Within ωB97M-V/SMD//B3LYP-D4, the second intermediate in the aqueous cleavage of the B-N bond of B(OH)2-NHBH2 (a cluster model of boron nitride) by water (helped by H3PO4) (3 further explicit waters, etchant at 1 mol/L, associative path; at this point: adduct) is found to have a B-N Wiberg bond order (bond to the leaving group) of 0.47, an intrinsic atomic orbital charge on the central B of 0.90 e and an intrinsic atomic orbital charge on the leaving N of -0.76 e.
Within r²SCAN+rVV10, Mo(110) under a methylated silica monolayer that faces it with 4 methyl groups per Si8O12 cell (a model of a low-k dielectric) (remark: an idealized interface) is found to have a shortest Mo-C distance of 3.14 Å, a shortest Mo-H distance of 2.54 Å, a shortest Mo-O distance of 5.04 Å, a shortest Mo-Si distance of 4.89 Å, a work function including the monolayer's own dipole of 3.75 eV and a Bader charge of the monolayer per cell of -0.16 e.
Within r²SCAN+rVV10, the reaction [C5H7O2]* + Hf(NMe2)4 → NMe2* + [C5H7O2]Hf(NMe2)3* (Hf(NMe2)4 = tetrakis(dimethylamido)hafnium) at a full inhibitor layer of acetylacetone (enol) (bound by Hacac → C5H7O2* + ½ H2; 3.3 per nm²) on bare Mo(110) (1.54 nm² cell) (remark: an unconfirmed saddle) is found to have a reacting Hf-O distance at the transition state of 2.11 Å, a reacting Hf-N distance at the transition state of 2.92 Å, a reacting N-Mo distance at the transition state of 2.26 Å and a reacting O-Mo distance at the transition state of 4.23 Å.
The 90° Lomer dislocation in BAs (F-43m, no. 216) (Burgers vector 1/2⟨110⟩, line along ⟨110⟩, glide plane (001), core structure: 5/7 ring, dipole array with cores 16 Å apart) was studied in DFT (r2SCAN) (remark: the same calculation in HSE06 missed its lab check; the crystal between the cell's cores is strongly sheared), where its highest filled level above the bulk valence band (over both cores, with a bulk gap of 1.4 eV) equals 0.23 eV and its lowest empty level above the bulk valence band (over both cores, with a bulk gap of 1.4 eV) equals 0.88 eV.
Within hybrid DFT (HSE06), Se-site C in free-standing GaSe single layer (remark: the defect holds the carrier little better than the perfect sheet does; such values missed their lab check) is found to have a transition level above valence band (-1/-2) of 3.29 eV, a transition level below conduction band (-1/-2) of -0.45 eV and a transition level relative to the vacuum level (-1/-2) of -3.02 eV.
A Ga atom (bonded to 4 O; 2.33 Å from the defect) at interstitial H (charge +1; as a hydroxyl; nearest metals Ga at 2.3 Å, Ga at 2.3 Å, Zn at 2.7 Å, In at 2.8 Å and Zn at 3.0 Å) in amorphous oxide with a metal composition of In:Ga:Zn = 2:1:2 was studied in LAK on r²SCAN geometries (remark: such values missed their lab check; a learned potential made the glass), where its quadrupole coupling C_Q of ⁷¹Ga equals -13.0 MHz.
An F atom (bonded to Hf of the surface) of reacted SiF4 (split into F3Si (on Hf and O) and F (on Hf)) on bare m-HfO2(-111) surface (adsorption density 0.76 nm⁻²) was studied in r²SCAN ΔSCF on r²SCAN+rVV10 geometries (remark: not checked against measurements; other products may be lower), where its core-level F 1s binding-energy shift (relative to F bonded to Si in gaseous SiF4) equals -5.30 eV, its initial-state part of the F 1s shift (relative to F bonded to Si in gaseous SiF4) equals -2.38 eV and its final-state (screening) part of the F 1s shift (relative to F bonded to Si in gaseous SiF4) equals -2.92 eV.
A free-standing 0.62 nm thick (111) film of Cu (Fm-3m) (3 atomic layers, with 9 F atoms/nm² adsorbed in an ordered layer on the top face) was studied in RPBE on rescaled r²SCAN geometries, where its density of states at the Fermi level (per atom of the conductor) equals 0.314 states/(eV atom).
Within scalar-relativistic LDA, the isolated neutral Br–Au diatomic system (lowest-lying state found, measured from the free-atom dissociation limit) (remark: not checked against measurements) is found to have an interaction energy (0.8 Å apart) of 593.9 eV, an interaction energy (0.9 Å apart) of 362.5 eV, an interaction energy (1 Å apart) of 222.2 eV, an interaction energy (1.1 Å apart) of 137.1 eV, an interaction energy (1.2 Å apart) of 85.02 eV and an interaction energy (1.3 Å apart) of 52.54 eV.
Within DD-PBE0, an interstitial N2 molecule in a-InGaZnO of composition In:Ga:Zn = 4:2:3 (relative to N2 gas with EF at the conduction band minimum, for a void-adjacent site whose q = 0 configuration is molecular N2 with neither N metal-bound) (remark: a learned potential made the glass; not checked against measurements; without dispersion; one site in one model) is found to have a formation energy (charge 0) of 1.26 eV.
Within PBEsol + Landauer transport, B at the (11-22)[1-100] symmetric tilt boundary in hexagonal close-packed Ru (interstitial, 4.23 solute atoms/nm²) (remark: the same calculation in r2SCAN missed its lab check on pure metals' clean boundaries; may not be converged) is found to have a specific resistance added to the clean boundary's of 0.012 fΩ m², a specific resistance of 0.406 fΩ m², a mean electron reflection probability of 40.4 % and a Landauer conductance per area of 0.9955 ×10¹⁵ S/m².
Within transition-state theory on rev-vdW-DF2//r²SCAN+rVV10, HfCl4 adsorbed on a full inhibitor layer of bis(dimethylamino)dimethylsilane (bound by SiMe2(NMe2)2 + H* → SiC4H12N* + C2H7N; 2.1 per nm²) on amorphous SiO2 surface bearing 4.1 OH groups per nm² (A = 1.45 nm² per cell) (remark: not checked against measurements; one patch of a glass that a learned potential made; the slab has a lower form; with estimated vibrations) is found to have a Arrhenius activation energy of molecular desorption (250 °C) of 0.75 eV, a log10 of the rate constant of molecular desorption in s⁻¹ (150 °C) of 9.1, a log10 of the rate constant of molecular desorption in s⁻¹ (250 °C) of 10.8 and a log10 of the rate constant of molecular desorption in s⁻¹ (350 °C) of 11.9.